DFT results

According to HSE06 hybrid DFT, monoclinic Sn₃Ba₂S₈ in C2/m, no. 12 has a computed band gap of 1.95 eV.
According to r2SCAN+rVV10, a neutral Pt vacancy in L12 Pt3Ag in Pm-3m has a change in net spin moment caused by a single vacancy of 0.00 μ_B.
At the r2SCAN meta-GGA level, V3Mn3Si2 in R32 shows a formation enthalpy of -0.41 eV atom⁻¹.
According to r2SCAN meta-GGA, tetragonal Pd₅YP in P4/mmm, no. 123 has a mass per unit volume of 9.53 g/cm³, an energy relative to competing phases of 11 meV per atom, a cohesive energy of 4.78 eV atom⁻¹ and a total density of states (TDOS) at E_F of 0.32 per eV per atom.